Formula; Space group; System; Functional; Remark; e²Qq/h of ¹¹⁵In [MHz]; Voronoi spin population of the atom [electrons]
Ga1 In1 O4 Zn1; P2/m, No. 10; N–vacancy complex (N_O–V_O), Ga and Zn ordered in rows, charge 0, spin 1/2, on the O site with 2 Ga and 2 Zn at a mean 1.99 Å and the O site with 2 Ga and 2 Zn at a mean 2.03 Å, about C1 symmetry, nucleus: In with 6 O at 2.15 to 2.23 Å, 3.64 Å from the atom with the most spin; DD-PBE0 on HSE06 geometries; this charge is never the stable one; 155; 0.004